DFT results

compound, symmetry, functional, average volume per atom [Å3/atom]
Ca3N3Rh, P63/m, DFT (r2SCAN), 16.2
Cu2GeS2Te2Zn, Pmn21, DFT (r2SCAN), 22.6
CdGa2O4 spinel, -, DFT (r2SCAN), 11.4
V6PdGe, Pm-3, DFT (r2SCAN), 13.8
Ga2Mg3Sr, C2/m, vdW-DF-cx, 23.9
scheelite-type EuMoO4, -, r2SCAN+U, 13.7
S2Sb4Te, R-3m, r2SCAN+D4, 28.3
CrLiO4Ti, P4322, r2SCAN+U, 10.3